Computed values

bare monoclinic HfO2(-111), surface Hf atom (bonded to 6 O, and to C of the adsorbate; 0.9 Å below the adsorbate-free surface's top heavy atom) beside intact adsorbed ZnEt2, coverage 0.76 per nm² by HSE06 ΔSCF on r2SCAN+rVV10 geometries (remark: its lab check passed, but had no case like this; less sure for a transition metal in a compound) => core-level Hf 4f7/2 binding-energy shift (relative to the substrate's own line) 0.04 eV
In-Ga-Zn oxide (amorphous, 2:1:2 metal atomic ratio), O atom (bonded to 1 Ga and 2 Zn; 3.55 Å from the defect) at an O vacancy (charge 0; the missing O was bonded to 1 In and 2 Ga; nearest metals Ga at 1.2 Å, In at 1.9 Å, Ga at 2.1 Å, Ga at 3.3 Å and Zn at 3.4 Å) by DFT-r2SCAN (remark: not checked against measurements; a learned potential made the glass; it may ionize in a larger cell; with the core hole its sign may differ) => initial-state O 1s binding-energy shift (relative to its element's mean in the defect-free film) -0.16 eV, initial-state O 1s binding-energy shift (relative to the same atom without the defect) 0.03 eV
monoclinic Ga2O3, Li_Ga, 4i Wyckoff site, 4 O neighbours, mean distance 1.85 Å by DFT-r2SCAN (remark: the spin is unsure) => unpaired electrons (charge 0) 2
amorphous CuAl2 (a-CuAl2), melt-and-quench method by DFT-PBEsol (remark: a learned potential made the glass) => density of states at the Fermi level 0.34 states/(eV atom), energy above the I4/mcm crystal 0.119 eV/atom
c-In2O3, B_In, In site symmetry C2, defect charge 0, B off-site (interstitial + vacancy type), N_def = 1e20 cm^-3 by HSE06 (partly with r2SCAN force constants) + T-matrix and Boltzmann transport (remark: the same calculation in r2SCAN missed its lab check) => lattice thermal conductivity at 300 K (free paths limited by boundaries to 20 nm) 3.02 W/(m K), lattice thermal conductivity at 300 K (free paths limited by boundaries to 100 nm) 4.38 W/(m K), lattice thermal conductivity at 300 K (free paths limited by boundaries to 1000 nm) 6.81 W/(m K)
the gas-phase reaction SnCl3(NiPr2) → SnCl3 + NiPr2 by a collision-limit estimate on PBE0-D3(BJ) (remark: not checked against measurements) => log10 of an upper bound on the high-pressure rate constant in s⁻¹ (200 °C) -5.4, log10 of an upper bound on the high-pressure rate constant in s⁻¹ (300 °C) -1.0, log10 of an upper bound on the high-pressure rate constant in s⁻¹ (400 °C) 2.2
gaseous pyridine by ωB97M-V//ωB97X-D3(BJ) => N 2p share of the orbital emptied by vertical ionization 66 %, C 2p share of the orbital emptied by vertical ionization 14 %, N 2s share of the orbital emptied by vertical ionization 10 %, H 1s share of the orbital emptied by vertical ionization 7 %, root-mean-square radius of the orbital emptied by vertical ionization 1.4 Å
bare Mo(110), intact adsorbed GaMe3, coverage 0.89 per nm² by r2SCAN on r2SCAN+rVV10 geometries (remark: at best metastable, as a reacted form is lower) => work function with the adsorbate 4.01 eV
the gas-phase reaction RhI3 → RhI2 + I by a collision-limit estimate on ωB97M-V//PBE0-D3(BJ) with Lindemann falloff (remark: not checked against measurements; unsure, as CCSD(T) disagrees; a ground state's spin is unsure; the products need a change of spin) => log10 of an upper bound on the rate constant in s⁻¹ (300 °C, in 100 Pa of N2) -1.2
ZrO2 in P42/nmc, Nb on Zr's site by DD-RSH-CAM (remark: this method missed its lab check on levels) => emission width at 300 K (hole capture at charge 0) 0.76 eV
aqueous Ge(SiH3)(OH)2-SiH3 + HF2⁻ reaction (Ge–Si cleavage, SiGe cluster model), 1 further explicit water, etchant at 1 mol/L, associative path by ωB97M-V/SMD//B3LYP-D4 (remark: this method missed its lab check; no saddle was found, so a constrained structure stands in for it; with so few waters the separated reactants lie too high, so the etchant seems too reactive) => electronic energy of the second transition state relative to the separated reactants (Ge-Si breaks) 74.6 kJ/mol
homoepitaxial Al adatom on fcc Al(110), bulk-truncated surface by RPBE + transition-state theory with r2SCAN vibrations (remark: the same calculation in r2SCAN missed its lab check; this ideal face wouldn't be stable in equilibrium) => log10 of the defect's own diffusion coefficient in cm²/s at 300 °C (across [-110]) -5.6
Ru(0001) with adsorbed SiCl2 and no other surface species or termination layer, 0.99 intact molecules per nm² by vdW-DF2 (remark: at best metastable, as a reacted form is lower in r2SCAN+rVV10) => shortest bond from adsorbate Si to surface Ru 2.40 Å
the aqueous cleavage of the Ge-Si bond of GeH2(OH)-SiH3 (a cluster model of SiGe) by HF, 3 further explicit waters, etchant at 1 mol/L, direct path with no adduct by r2SCAN-D4/SMD//B3LYP-D4 (remark: this method missed its lab check; the change with temperature is unreliable; ωB97M-V's barriers for Ge and SiGe are far above those from measured etch rates) => log10 of the Eyring rate per bond in s⁻¹ (80 °C, 1 mol/L of etchant) -9.3
gas-phase dissociative electron attachment e⁻ + Ru(EtCp)(dmpd) → Ru(EtCp)⁻ + dmpd, dmpd: 2,4-dimethylpentadienyl by PBE0-D3(BJ)//ωB97X-D3(BJ) (remark: not checked against measurements; a ground state's spin is unsure) => thermochemical threshold energy at 0 K 4.59 eV
MeCHO adsorbed on bare W(110), 0.88 intact molecules per nm² by r2SCAN+rVV10 => deformation energy of the surface 0.18 eV, deformation energy of the adsorbate 3.15 eV, interaction energy of the deformed adsorbate and surface -5.90 eV, nonlocal dispersion term of the adsorption energy -0.37 eV
Si(100) (2×1) reconstructed surface with every dimer atom capped by one H, reaction Si-H* + Ru(dmbd)(CO)3 → Si-Ru(CO)3(dmbd·H)* (Ru(dmbd)(CO)3 = tricarbonyl(2,3-dimethylbutadiene)ruthenium), 1.18 nm² periodic slab model by optB88-vdW//r2SCAN+rVV10 (remark: not checked against measurements) => reaction energy (from the separated reactants to the adsorbed products) -0.41 eV
amorphous InGaO_x (In/Ga = 1/2), Ga atom (bonded to 6 O; 3.54 Å from the defect) at interstitial H (charge +1; as a hydroxyl; nearest metals Ga at 2.5 Å, Ga at 2.5 Å, Ga at 2.7 Å, Ga at 3.3 Å and Ga at 3.5 Å) by HSE06 on r2SCAN geometries (remark: such values missed their lab check; a learned potential made the glass) => quadrupole coupling C_Q of ⁷¹Ga -17.8 MHz
interstitial O in a stack of monoclinic HfO2(010) between Mo(110) electrodes with 5.6 more O per nm², 3.3 Å inside the electrode from interface 1, 9.4×10¹³ per cm² by DFT-r2SCAN (remark: one site in one model; not checked against measurements) => formation energy at the electrode's Fermi level (against O2 molecules) -0.85 eV
a-Si3N4 with 4.3 NH2/nm² and 4.3 NH/nm², reaction N-H* + HfCp(NMe2)3 → N-Hf(C5H5)(NMe2)2* + HNMe2 (HfCp(NMe2)3 = (cyclopentadienyl)tris(dimethylamido)hafnium) at a full inhibitor layer of acetylacetone (enol) (bound by Hacac + NH2* → C5H7O2* + NH3; 3.4 per nm²), less one molecule per cell,, 1.16 nm² surface unit cell, gas-phase pressure of 10 Pa by transition-state theory on r2SCAN+rVV10 (remark: not checked against measurements; from a constrained structure, not a true saddle; its edge-sharing tetrahedra may be unusually reactive; one patch of a glass that a learned potential made; the slab has a lower form; with estimated vibrations) => Arrhenius activation energy of the reaction from the adsorbed state (250 °C) 2.14 eV, log10 of the prefactor of the reaction from the adsorbed state in s⁻¹ (250 °C) 11.0, log10 of the rate constant of the reaction from the adsorbed state in s⁻¹ (250 °C) -9.6, log10 of the reaction probability per collision (250 °C) -21.0
otherwise H-covered Si(001)-2×1, with one Sn atom in the nearest like top site that isn't bonded to the site, reaction Si2H6(g) → SiH3* + SiH3* (dissociative adsorption) at the two atoms of one dimer (bare Si and bare Si), 2.36 nm² cell by r2SCAN+rVV10 => Si-Si distance at the transition state (a bond that the reaction forms, shorter of two) 2.56 Å, Si-Si distance at the transition state (a bond that the reaction forms, longer of two) 2.91 Å, Si-Si distance at the transition state (a bond that the reaction breaks) 2.43 Å, lower bound on the transition state's imaginary frequency 214 cm-1
wurtzite ZnO, (H_i–V_Zn) defect complex, charge -1, atom: O with 1 H at 0.98 Å and 3 Zn at 2.03 to 2.04 Å, 1.0 Å from the defect by HSE06 ΔSCF on r2SCAN geometries (remark: such values missed their lab check) => core-level O 1s binding-energy shift (relative to the perfect crystal) 1.47 eV
AlNi in Pm-3m, vacancy-mediated Pt diffusion, substituting for Ni, as a complex with a vacant Ni site by DFT-r2SCAN => Bader charge of Pt (in the lowest state) -3.34 e, magnetic moment of Pt (in the lowest state) 0.0 μB, relaxation volume (in the lowest state) 3.2 Å³, shortest Pt-Al distance (in the lowest state) 2.55 Å, shortest Pt-Ni distance (in the lowest state) 2.84 Å
fivefold-coordinated site on ScF3(100), reaction Sc* + 3 F* + 2 SiBr4(g) → Sc vacancy + ScFBr2(g) + 2 SiFBr3(g) at a top Sc atom (originally bonded to 5 F), in-plane supercell area: 1.62 nm2 by r2SCAN+rVV10 (remark: this method missed its lab check on which materials etch; the vacancy's form may be peculiar to r2SCAN+rVV10) => overall reaction energy per atom removed 4.48 eV